formula; space group; system; functional; remark; result
LaCuO3; R-3c, #167; substitutional Re impurity at the Cu site, 1 of 8 replaced; PBEsol; doubtful: two programs disagree under PBEsol; energy of substitution -4.80 eV
MgSn5Te6; C2/m; (010) surface, 13.2 Å film; rVV10; -; CBM depth below vacuum 4.16 eV